Simulation summary

monoclinic HfO2 (space group P21/c, no. 14), Hf-site Ta paired with Hf-site Sr (Ta(Hf)–Sr(Hf)), most stable geometry for each charge state | DD-r2SCAN (remark: the supercell may bias an open shell's anisotropy; not checked against measurements) | formation energy shift per percent of tensile biaxial (001) strain, q = -2, at E_F = E_V: -289 meV/% | ∂E_form/∂ε for [100] uniaxial loading with free lateral relaxation, tensile strain positive, charge -2, Fermi energy at the VBM: -164 meV/%
monoclinic ZrO2 (space group P21/c), La on Zr's site next to Ti on Zr's site, in its lowest form at each charge | DD-r2SCAN (remark: the supercell may bias an open shell's anisotropy; not checked against measurements) | formation energy shift per percent of tensile biaxial (001) strain, q = -2, at E_F = E_V: -238 meV/% | ∂E_form/∂ε for [100] uniaxial loading with free lateral relaxation, tensile strain positive, charge -2, Fermi energy at the VBM: -142 meV/%
β-Si3N4 (space group P63/m), C on Si's site next to Hf on Si's site, in its lowest form at each charge | r²SCAN (remark: the supercell may bias an open shell's anisotropy; not checked against measurements) | formation energy shift per percent of tensile biaxial (001) strain, q = -1, at E_F = E_V: -272 meV/% | dE_f/dε for uniaxial stress ∥ [100] (ε > 0 in tension, q = -1, E_F = E_VBM, min. over orientations): -290 meV/% | max ∂E_form/∂ε for [100] uniaxial stress, tension positive, maximum taken over orientations, charge state q = -1, ε_F = VBM: 56 meV/%
sapphire (Al2O3), vacancy on the Al sublattice paired with Al-site Mg (V(Al)–Mg(Al)), most stable geometry for each charge state | r²SCAN (remark: the pair may not be bound; the supercell may bias an open shell's anisotropy; not checked against measurements) | formation energy shift per percent of tensile biaxial (001) strain, q = -2, at E_F = E_V: -309 meV/% | dE_f/dε for uniaxial stress ∥ [100] (ε > 0 in tension, q = -2, E_F = E_VBM, min. over orientations): -129 meV/% | max ∂E_form/∂ε for [100] uniaxial stress, tension positive, maximum taken over orientations, charge state q = -2, ε_F = VBM: -85 meV/%
hexagonal La2O3 (space group P-3m1), Hf on La's site next to a vacancy of O, in its lowest form at each charge | HSE06 (remark: the supercell may bias an open shell's anisotropy; not checked against measurements) | formation energy shift per percent of tensile biaxial (001) strain, q = +2, at E_F = E_V: 212 meV/% | dE_f/dε for uniaxial stress ∥ [100] (ε > 0 in tension, q = +2, E_F = E_VBM, min. over orientations): 35 meV/% | max ∂E_form/∂ε for [100] uniaxial stress, tension positive, maximum taken over orientations, charge state q = +2, ε_F = VBM: 38 meV/%
low quartz (SiO2), interstitial Na paired with Si-site C (Na(i)–C(Si)), most stable geometry for each charge state | DD-r2SCAN (remark: the pair may not be bound; the supercell may bias an open shell's anisotropy; not checked against measurements) | formation energy shift per percent of tensile biaxial (001) strain, q = +2, at E_F = E_V: 7 meV/% | dE_f/dε for uniaxial stress ∥ [100] (ε > 0 in tension, q = +2, E_F = E_VBM, min. over orientations): -41 meV/% | max ∂E_form/∂ε for [100] uniaxial stress, tension positive, maximum taken over orientations, charge state q = +2, ε_F = VBM: 79 meV/%
HfZrO4 (space group Pc, no. 7), Hf-site Ta paired with O-site N (Ta(Hf)–N(O)), ordered phase of the alloy, minimum-energy defect configuration at each q | DD-r2SCAN (remark: the supercell may bias an open shell's anisotropy; not checked against measurements) | formation energy shift per percent of tensile biaxial (001) strain, q = -1, at E_F = E_V: -7 meV/% | ∂E_form/∂ε for [100] uniaxial loading with free lateral relaxation, tensile strain positive, charge -1, Fermi energy at the VBM: 33 meV/%
cubic Sc2O3 (space group Ia-3, no. 206), vacancy on the O sublattice paired with Sc-site Zr (V(O)–Zr(Sc)), most stable geometry for each charge state | HSE06 (remark: the supercell may bias an open shell's anisotropy; not checked against measurements) | minimum dE_f/dε over defect orientations for biaxial tensile strain in the (001) plane, charge state 0: -37 meV/% | (dE_f/dε_∥)_max over orientations, (001) biaxial strain, tension positive, q = 0: -2 meV/% | strain derivative of the defect formation energy for uniaxial stress along [110] (tensile strain positive), charge state 0, minimum over defect orientations: -26 meV/% | strain sensitivity of the defect formation energy under [110] uniaxial tensile stress, signed maximum over orientations (q = 0): 8 meV/%